{"compound": "ZrGeSi4N8", "space_group": "No. 12", "system": "neutral Zr on the Ge site (Zr_Ge), calculated in a cell of 56 atoms", "method": "GGA-PBEsol", "mean outward NN displacement Δr around the defect [Å]": 0.118, "max. displacement of host atoms [Å]": 0.143}
{"compound": "CsRbGa2S4", "space_group": "No. 5", "system": "neutral Rb on the Cs site (Rb_Cs), calculated in a cell of 32 atoms", "method": "GGA-PBE", "mean outward NN displacement Δr around the defect [Å]": -0.043, "max. displacement of host atoms [Å]": 0.106}
{"compound": "IrCu", "space_group": "No. 123", "system": "neutral Ir vacancy (V_Ir), calculated in a cell of 32 atoms", "method": "r²SCAN", "mean outward NN displacement Δr around the defect [Å]": -0.030, "max. displacement of host atoms [Å]": 0.066}
{"compound": "MoSSe", "space_group": "P-6m2", "system": "neutral Se-on-S antisite, under +2% of biaxial strain in the (0001) plane, 24-atom cell", "method": "rev-vdW-DF2", "mean outward NN displacement Δr around the defect [Å]": 0.028, "max. displacement of host atoms [Å]": 0.028}
{"compound": "AlN (aluminum nitride)", "system": "neutral Al vacancy (V_Al), calculated in a cell of 36 atoms", "method": "GGA-PBEsol", "mean outward NN displacement Δr around the defect [Å]": 0.188, "max. displacement of host atoms [Å]": 0.211}
{"compound": "YSc2Al3N6", "space_group": "No. 12", "system": "neutral N vacancy (V_N) (site 2 of 2), calculated in a cell of 36 atoms", "method": "GGA-PBEsol", "mean outward NN displacement Δr around the defect [Å]": 0.059, "max. displacement of host atoms [Å]": 0.148}
{"compound": "ThTc2Si2", "space_group": "No. 139", "system": "neutral Si on the Tc site (Si_Tc), +1.6% biaxial strain in the (001) plane of the ordered structure, 25-atom supercell", "method": "GGA-PBEsol", "mean outward NN displacement Δr around the defect [Å]": 0.093, "max. displacement of host atoms [Å]": 0.116}
{"compound": "HfTa3C4", "space_group": "Pm-3m", "system": "neutral Ta-on-Hf antisite, 32-atom cell", "method": "r²SCAN", "mean outward NN displacement Δr around the defect [Å]": -0.017, "max. displacement of host atoms [Å]": 0.017}